monoclinic calcium metatantalate (No. 12) by DFT-r2SCAN => effective electron mass in the b direction 0.61 m0, electron effective mass at 10° from the normal to the bc plane 2.0 m0, electron effective mass me* at 10° from c 6.2 m0
Rb3CuSi4 (Pmmn) by DFT-r2SCAN => electron effective mass along [001] 0.31 m0, electron effective mass along the a axis 0.77 m0, effective electron mass in the b direction 0.98 m0
orthorhombic YAgS₂ (No. 62) by DFT-r2SCAN => effective electron mass in the b direction 0.54 m0, electron effective mass along [001] 3.0 m0, electron effective mass along the a axis 4.2 m0
triclinic NaZnHP₂O₇ (No. 2) by DFT-r2SCAN => electron effective mass along a direction 24° from [111̄] 0.46 m0, electron effective mass along a direction 25° from [11̄1̄] 0.48 m0, electron effective mass along a direction 14° from [11̄1] 0.54 m0
K5OBr2Cl (Immm) by r2SCAN+rVV10 => electron effective mass along the a axis 0.42 m0, effective electron mass in the b direction 0.44 m0, electron effective mass along [001] 0.48 m0
orthorhombic Ca₂CdSbP (No. 36) by r2SCAN+rVV10 => electron effective mass along the a axis 0.17 m0, electron effective mass along [001] 1.1 m0, effective electron mass in the b direction 1.5 m0
ZnSnTeO6 (P-31c) by DFT-r2SCAN => me* in the ab plane 0.26 m0, electron effective mass along [001] 0.29 m0
C10H28Cl4P4Si (P-1) by r2SCAN+rVV10 => electron effective mass along a direction 3° from [11̄1] 0.98 m0, electron effective mass along a direction 12° from [111] 1.4 m0, electron effective mass along a direction 17° from [101̄] 6.8 m0
BaAgSF (P4/nmm) by DFT-r2SCAN => me* in the ab plane 0.41 m0, electron effective mass along [001] 0.55 m0
α-manganese(III) oxide hydroxide by r2SCAN+U => effective electron mass in the b direction 0.97 m0, electron effective mass along [001] 6.5 m0, electron effective mass along the a axis 11 m0
orthorhombic RuTeSe (No. 43) by DFT-r2SCAN => effective electron mass in the b direction 0.96 m0, electron effective mass along [001] 1.1 m0, electron effective mass along the a axis 1.2 m0
Li2HgGa2Cl6 (P-1) by r2SCAN+rVV10 => electron effective mass along a direction 12° from [11̄1̄] 0.43 m0, electron effective mass at 21° from the a axis 2.5 m0, electron effective mass at 20° from the normal to the ac plane 6.1 m0
Cs3I2Cl (P-3m1) by r2SCAN+rVV10 => me* in the ab plane 0.39 m0, electron effective mass along [001] 0.36 m0
monoclinic Mg₂CrI₆ (No. 12) by r2SCAN+U+rVV10 => effective electron mass in the b direction 0.79 m0, electron effective mass along the a axis 24 m0
monoclinic BaGaH₅ (No. 4) by DFT-r2SCAN => electron effective mass along [001] 0.30 m0, effective electron mass in the b direction 0.92 m0, electron effective mass along the a axis 1.9 m0
triclinic C₁₅H₁₆AlN₃O (No. 2) by r2SCAN+rVV10 => electron effective mass me* at 5° from c 1.7 m0, electron effective mass at 12° from the normal to the bc plane 11 m0, electron effective mass along a direction 22° from [11̄0] 23 m0
LaAg6F12 (R-3) by DFT-r2SCAN => me* in the ab plane 3.4 m0, electron effective mass along [001] 18 m0
monoclinic Na₃Sn₂TaSe₆ (No. 12) by r2SCAN+rVV10 => effective electron mass in the b direction 1.1 m0, electron effective mass at 7° from the a axis 1.4 m0, electron effective mass at 7° from the normal to the ab plane 2.3 m0
orthorhombic lead diformate (No. 19) by r2SCAN+rVV10 => electron effective mass along [001] 5.1 m0, electron effective mass along the a axis 9.0 m0, effective electron mass in the b direction 12 m0
orthorhombic KPb₂LaCl₈ (No. 47) by r2SCAN+rVV10 => electron effective mass along [001] 0.40 m0, electron effective mass along the a axis 0.43 m0, effective electron mass in the b direction 1.0 m0
monoclinic Na₄P₄O₁₂·4H₂O by DFT-r2SCAN => electron effective mass along a direction 9° from [101] 0.57 m0, effective electron mass m*e (⊥ to that direction) 0.54 m0
orthorhombic BaCdGa₄O₈ (No. 44) by DFT-r2SCAN => effective electron mass in the b direction 0.31 m0, electron effective mass along [001] 0.32 m0, electron effective mass along the a axis 0.33 m0
orthorhombic SmCuTeS (No. 61) by DFT-r2SCAN => electron effective mass along the a axis 0.30 m0, electron effective mass along [001] 0.31 m0, effective electron mass in the b direction 0.40 m0
monoclinic Na₅SrTaP₄ (No. 9) by DFT-r2SCAN => electron effective mass along a direction 11° from [101] 0.55 m0, effective electron mass in the b direction 0.92 m0, electron effective mass along a direction 3° from [101̄] 1.8 m0
C20H16Cd2N10O16 (P-1) by r2SCAN+rVV10 => electron effective mass along a direction 22° from [11̄1̄] 12 m0, electron effective mass along a direction 33° from [111] 39 m0
triclinic ZnSc₂VO₆ (No. 1) by r2SCAN+U => electron effective mass along a direction 5° from [101̄] 3.2 m0, electron effective mass along a direction 15° from [11̄1] 4.0 m0, electron effective mass along a direction 18° from [111] 6.1 m0
monoclinic V₂OF₈ (No. 13) by r2SCAN+rVV10 => electron effective mass along [001] 4.7 m0
monoclinic Ba₂RuO₅(OH) (No. 8) by DFT-r2SCAN => electron effective mass me* at 2° from c 3.5 m0, effective electron mass in the b direction 3.8 m0, electron effective mass at 2° from the normal to the bc plane 5.6 m0
trigonal ordered BiSeI₀.₅Br₀.₅ (No. 156) by r2SCAN+rVV10 => me* in the ab plane 0.31 m0, electron effective mass along [001] 11 m0
monoclinic Mn₂Ti₃S₈ (No. 12) by DFT-r2SCAN => effective electron mass in the b direction 0.42 m0, electron effective mass me* at 7° from c 1.1 m0, electron effective mass at 7° from the normal to the bc plane 8.2 m0
orthorhombic Cs₃Hg₂Br₇ (No. 65) by r2SCAN+rVV10 => electron effective mass along the a axis 0.23 m0, electron effective mass along [001] 0.29 m0, effective electron mass in the b direction 0.35 m0
monoclinic RbYSi₂O₆ (No. 15) by DFT-r2SCAN => electron effective mass at 9° from the normal to the bc plane 0.55 m0, effective electron mass in the b direction 0.56 m0, electron effective mass me* at 9° from c 0.58 m0